ordered W0.75Mo0.25Se2 (P-6m2); r2SCAN+rVV10 and r2SCAN (remark: signs depend on the cell's orientation); piezoelectric stress coefficient (e22): -0.04 C/m²
SmMgGa (P-62m), holes; r2SCAN+SOC (remark: The undoped crystal's own electrons and holes change the coefficient by 10 μV/K or more up to 10²⁰ per cm³ at 300 K, up to 10²¹ at 600 K and up to 10²¹ at 900 K, and the second set's often at heavier doping and lower temperature too. Those values, of which some even have their sign reversed, hang on the overlap, and on giving electrons and holes the same relaxation time. r2SCAN can close a real gap. In the DFT code and without spin-orbit coupling, HSE06 gives these bands no gap); Seebeck coefficient at 600 K (doping 1e+18 per cm³): -37 μV/K; Seebeck coefficient at 600 K (doping 1e+19 per cm³): -36 μV/K; Seebeck coefficient at 600 K (doping 1e+20 per cm³): -27 μV/K; Seebeck coefficient at 600 K (doping 1e+21 per cm³): 43 μV/K